Within r2SCAN+rVV10, Si₂Cl₆ on rutile TiO₂(110) with a chlorinated surface of 2.6 terminal and 2.6 bridging Cl per nm² (molecularly adsorbed at 0.87 per nm²) is found to have a vacuum energy level shift on adsorption of -0.26 eV.